Simulation summary

r²SCAN run on tetragonal Ca₂P₂Pt₅ (P4/mmm, #123) finished: average Bader volume of Ca = 11.3 Å3, average Bader volume of Pt = 19.6 Å3, average Bader volume of P = 14.5 Å3
r2SCAN+U run on monoclinic CoCu₃O₁₆P₄ (Pm, #6) finished: average Bader volume of Cu = 10.0 Å3, average Bader volume of Co = 8.4 Å3, average Bader volume of P = 2.8 Å3, average Bader volume of O = 14.9 Å3
r²SCAN run on tetragonal Al₄Ru₅Sn (P4/mmm, #123) finished: average Bader volume of Ru = 20.8 Å3, average Bader volume of Al = 5.2 Å3, average Bader volume of Sn = 14.1 Å3
r²SCAN run on orthorhombic Co₅CrIr₆ (Immm, #71) finished: average Bader volume of Cr = 8.9 Å3, average Bader volume of Co = 9.7 Å3, average Bader volume of Ir = 16.2 Å3
r²SCAN run on orthorhombic Co₃Ge₂ (Cmcm, #63) finished: average Bader volume of Co = 11.6 Å3, average Bader volume of Ge = 13.8 Å3
r²SCAN run on monoclinic PPd₈Si₂ (C2/m, #12) finished: average Bader volume of Pd = 15.6 Å3, average Bader volume of Si = 10.1 Å3, average Bader volume of P = 12.9 Å3
r2SCAN+U run on monoclinic CrO₄Zr (P2/c, #13) finished: average Bader volume of Cr = 7.0 Å3, average Bader volume of Zr = 9.7 Å3, average Bader volume of O = 11.2 Å3
r²SCAN run on orthorhombic Ca₅Mg₃ (Cmmm, #65) finished: average Bader volume of Ca = 20.5 Å3, average Bader volume of Mg = 56.8 Å3